Simulation summary

Calculations on the reaction Ir(C2H4)2(Cp)* + H* → Ir(C2H4)2* + CpH* on Ir(111) with harmonic transition-state theory on rev-vdW-DF2 (remark: this method missed its lab check on barriers; the path may rise further; only an estimate, as no saddle converged) yield a log10 of the forward rate constant in s⁻¹ at 200 °C, per site at unit coverages of 1.1, a log10 of the forward rate constant in s⁻¹ at 300 °C, per site at unit coverages of 3.2, a log10 of the forward rate constant in s⁻¹ at 400 °C, per site at unit coverages of 4.7 and a base-10 logarithm of the per-site reverse rate constant in s⁻¹ at 300 °C and unit coverages of -16.8. With rev-vdW-DF2, we obtain for adsorbed cyclo[C(CH(CH3)2)CHCH2C(CH3)CHCH] on the Ru(0001) surface a nearest surface Ru distance from adsorbate C of 2.16 Å, a nearest surface Ru distance from adsorbate H of 1.84 Å, a d_max(C-C) within the adsorbate of 1.53 Å and a C–H bond length in the adsorbate of 1.17 Å.